Simulation summary

Crystal	Symmetry	Case	Method	Result
Ga3As2PO12	C2, no. 5	-	r2SCAN	highest zone-centre vibration of the computed cell 1148 cm⁻¹; energy of mixing from GaPO4 and GaAsO4 in the P3121 structure 1.101 meV/atom
Ga3P2As (010)	Imm2, no. 44	d_slab = 17.5 Å	LDA	ionization energy 5.30 eV